## gaseous ZrF(OH), name: fluoro(hydroxo)zirconium
binary-encounter-Bethe (BEB) theory on Hartree-Fock orbitals with an ωB97M-V threshold results
remark: not checked against measurements; its ionization threshold is unsure; Hartree-Fock's electronic state may differ from DFT's; a ground state's spin is unsure
σ_max (total electron-impact ionization): 7.47 Å²
position of the maximum in the electron ionisation cross-section: 81 eV

## the second transition state in the aqueous cleavage of the Si-F bond of SiH2(SiH3)-F (a cluster model of silicon after a halogen's etch) by OH⁻, 3 further explicit waters, etchant at 1 mol/L, associative path; at this point: Si-F breaks
B3LYP-D4/C-PCM results
Si-F bond distance (bond to the leaving group): 2.153 Å
modulus of the imaginary frequency ωi: 115 cm^-1

## interstitial H in a non-crystalline In-Ga-Zn mixed oxide (In:Ga:Zn = 1:1:2 by moles of metal), sample-averaged
HSE06 + transition-state theory with r²SCAN prefactors results
remark: a learned potential made the glass; the activation energy is too high, to judge by measurements
log10 D (cm²/s) at 100 °C, EF at the CBM, with trapping in charge state -1: -17.9
log10 D (cm²/s) at 200 °C, EF at the CBM, with trapping in charge state -1: -14.4
log10 D (cm²/s) at 300 °C, EF at the CBM, with trapping in charge state -1: -12.2
log10 D (cm²/s) at 400 °C, EF at the CBM, with trapping in charge state -1: -10.7

## the fourth transition state in the aqueous cleavage of the Si-N bond of Si(NHSiH3)(NH2)2-NH2 (a cluster model of silicon nitride) by HF with H3O⁺, 3 further explicit waters, etchant at 1 mol/L, its parts already together, associative path; at this point: Si-F forms
ωB97M-V/SMD//B3LYP-D4 results
Si-N WBO (bond to leaving group): 0.48
IAO partial charge of the central Si: 1.77 e
charge of the departing N atom in the intrinsic atomic orbital basis: -0.77 e
Wiberg bond index of the forming Si–F bond: 0.11

## substitutional Mn on the Al site at the metastable variant of the Σ5 (310)[001] symmetric tilt grain boundary in θ-CuAl2, on an Al site at a distance of 0.4 Å from the grain boundary plane, 1 solute atom per 0.91 nm² of boundary
r2SCAN meta-GGA results
remark: not checked against measurements
segregation energy relative to a substitutional site in bulk CuAl2 (negative = favorable segregation): -0.17 eV

## gaseous GeMeCl3, name: trichloro(methyl)germane
ωB97M-V//ωB97X-D3(BJ) results
remark: not checked against measurements
IP_vert: 11.46 eV
adiabatic ionisation energy: 10.72 eV
adiabatic electron affinity: 1.26 eV
VDE (anion): 3.12 eV

## rock-salt polymorph of MgO, (111) film clamped to the lattice of VN, space group R-3m, pseudocubic axes a ≤ b ≤ c
DFT (PBEsol) results
remark: the same calculation in r2SCAN+rVV10 missed its lab check; r2SCAN+rVV10 missed a lab check of how strain shifts anatase's soft mode
soft-mode frequency (E ∥ a): 439 cm^-1
frequency of the b-polarised soft phonon: 439 cm^-1
soft-mode wavenumber along c: 439 cm^-1
relative weight of the soft mode in the phonon part of the permittivity (E ∥ a): 0.67
ratio of the soft-mode dielectric strength to the ionic permittivity along b: 0.67
soft-mode dielectric strength normalised to the sum over all polar phonons (E ∥ c): 0.67

## tetragonal perovskite lead titanate, Ru-for-Pb substitution (RuPb)
r2SCAN meta-GGA results
remark: the spin is unsure
unpaired electron count at charge +4: 0.0
unpaired electron count at charge +1: 3
unpaired electron count at charge 0: 2
unpaired electron count at charge -1: 1
unpaired electron count at charge -2: 0.0
Ru site-projected magnetic moment inside the PAW augmentation sphere, defect charge +1: 2.37 μB

## Ru(0001) under a methylated silica monolayer that faces it with 2 methyl groups and 2 hydroxyl groups per Si8O12 cell, model low-k dielectric
r²SCAN+rVV10 results
remark: an idealized interface
minimum Ru–C interatomic distance: 3.15 Å
minimum Ru–H interatomic distance: 2.60 Å
minimum Ru–O interatomic distance: 2.28 Å
minimum Ru–Si interatomic distance: 3.74 Å
work function including the monolayer's own dipole: 3.66 eV
Bader charge of the monolayer per cell: -0.14 e

## TaAs (I41md), free-standing 0.69 nm thick (100) film, 4 atomic layers, 300 K, current along [001]
PBEsol on rescaled r²SCAN geometries results
remark: not checked against measurements; very sensitive to the Fermi level
Sharvin conductance per unit width: 1.15 G₀/nm
Sharvin conductance per unit area: 0.131 ×10¹⁵ S/m²
ballistic conductance per unit area normalised by its bulk value: 6.84
electrical conductivity normalized to the bulk value for the same constant relaxation time: 4.46

## gas-phase dissociation Pt(MeCp)Me⁻ (rearranged) → Pt(MeCp) + CH3⁻
ωB97M-V//ωB97X-D3(BJ) results
remark: not checked against measurements
energy change on dissociation at 0 K: 4.35 eV

## gaseous SiEtF⁻, doublet, anion of: ethylfluorosilicon
ωB97X-D3(BJ) results
q_Hirshfeld(Si): -0.34 e
Hirshfeld charge of the ethyl ligand: -0.35 e
q_Hirshfeld(F): -0.30 e
spin population (Hirshfeld) of the silicon atom: 0.81
Hirshfeld spin density on the ethyl group: 0.14
spin population (Hirshfeld) of the fluorine atom: 0.06

## BuSH adsorbed on α-cristobalite SiO2(101) with 2.4 OSiMe3 and 2.4 OH per nm², associative (non-dissociative) adsorption at 0.61 nm⁻²
r²SCAN+rVV10 results
remark: distant slab atoms move, so it may depend on the cell's size; one of several forms of this termination
minimum H-bond length, surface O-H···S (H···acceptor distance): 2.27 Å

## amorphous phase of In-Ga-Zn-O with 10:1:1 cation stoichiometry, In atom (bonded to 6 O; 3.47 Å from the defect) at an O vacancy holding one H (charge -1; as H on metal; the missing O was bonded to 3 In and 1 Zn; nearest metals In at 1.7 Å, In at 2.0 Å, In at 2.3 Å, In at 3.5 Å and In at 3.9 Å)
r2SCAN meta-GGA results
remark: not checked against measurements; a learned potential made the glass; it may ionize in a larger cell; metals trap two of the electrons, and in HSE06 such forms are almost never as stable as charge +1; without the cell's charged background, about 0.2 eV higher per unit of positive charge; with the core hole its sign may differ
initial-state In 1s core-level binding energy shift relative to the In average in the defect-free film: -0.05 eV
In 1s binding energy shift without final-state effects, relative to the same atom in the absence of the defect: -0.04 eV

## a-InGaZnO4 obtained at a quenching rate of 270 K ps⁻¹, O atom (of those within 4 Å) whose 1s level changes most at an O vacancy (charge +2)
LAK ΔSCF on r²SCAN geometries results
remark: not checked against measurements; a learned potential made the glass; some sites aren't minima in HSE06; some sites include a lasting rearrangement of the glass
O 1s XPS BE shift variability between sites (1 SD, n = 32): 0.58 eV

## gas-phase dissociative electron attachment e⁻ + BMe(OMe) → B(OMe) + CH3⁻
PBE0-D3(BJ)//ωB97X-D3(BJ) results
remark: not checked against measurements
thermochemical onset at 0 K: 2.69 eV

## reaction intermediate of TiI4 + BH3 → TiHI3 + BH2I (ligand exchange, gas phase), total spin 0, having both the existing and the new bonds
ωB97X-D3(BJ) results
titanium–iodine distance for the bond that the reaction cleaves: 2.79 Å
Mayer bond order of the Ti–I bond broken in the reaction: 0.59
boron–hydrogen distance for the bond that the reaction cleaves: 1.25 Å
Mayer bond order of the B–H bond broken in the reaction: 0.69
distance between the Ti and H atoms that become bonded in the reaction: 1.95 Å
Mayer bond order of the new Ti–H bond made by the reaction: 0.26

## reaction SiI* → I* + Si* on Ni/Si-terminated NiSi(010) (axes b < a < c)
rev-vdW-DF2 results
remark: the saddle is mainly another motion than the bond's breaking
length of the breaking Si-I bond in the transition state: 2.59 Å
ν‡ (magnitude of the imaginary frequency, fixed slab): 30 cm^-1
net atomic Bader charges summed over the adsorbate in the transition state: 0.05 e
ΔZPE‡ (forward): -0.01 eV

## silicon, Zn–B complex (ZnSi–BSi), lowest formation energy configuration for each q
HSE06 hybrid DFT results
relaxation volume for q = -1, EF at the VBM: -7.6 Å^3
Ω_rel for q = -1 with EF at the conduction-band minimum: -4.8 Å^3
linear strain dependence of the formation energy under in-plane biaxial tension on (001), defect charge -1, Fermi level pinned at the valence band edge: 59 meV/%
dE_f/dε for uniaxial stress ∥ [110] (ε > 0 in tension, q = -1, EF = E_VBM, min. over orientations): 10 meV/%
strain coefficient of the formation energy (tension positive) for uniaxial loading along [110] with free lateral relaxation, most positive over orientations, charge -1, Fermi level at EV: 45 meV/%

## alpha-Al2O3 (R-3c), vacancy of O next to a vacancy of O, charge -1, spin 1/2, about Ci symmetry, nucleus: Al with 6 O at 1.84 to 1.98 Å, 5.52 Å from the atom with the most spin, mean of 2 alike
HSE06 hybrid DFT results
remark: the isotropic part lacks core polarization
isotropic hyperfine parameter a for ²⁷Al: 16.1 MHz
²⁷Al anisotropic hyperfine constant b (A∥ = a + 2b): 0.65 MHz

## gaseous GaMe3(OMe2)⁺, doublet, cation of: (dimethyl ether)trimethylgallium
ωB97X-D3(BJ) results
largest C–Ga–O bond angle: 106 °

## rutile SnO2 (P42/mnm), Mg on Sn's site, in its lowest form at each charge
HSE06 hybrid DFT results
remark: not checked against measurements
relaxation volume in charge state 0: 2.5 Å^3

## amorphous Ga-Zn oxide (Ga:Zn = 5:1), H atom (of a hydroxyl; nearest O at 0.979 and 1.90 Å; its O has Ga at 1.82 Å (which has 4 O), Ga at 1.97 Å (6 O)) at interstitial H (charge +1; as a hydroxyl; nearest metals Ga at 2.3 Å, Ga at 2.4 Å, Ga at 2.5 Å, Ga at 2.5 Å and Ga at 3.1 Å)
HSE06 on r²SCAN geometries results
remark: such values missed their lab check, which had only other elements; a learned potential made the glass
²H quadrupolar coupling constant (C_Q): 0.243 MHz
asymmetry parameter η of the electric field gradient tensor: 0.10

## gaseous RuOI2, name: diiodooxoruthenium
CCSD(T)//ωB97X-D3(BJ) results
remark: not checked against measurements; a ground state's spin is unsure; probably a little low, as the bonds to iodine come out too short
EA (vertical): 2.68 eV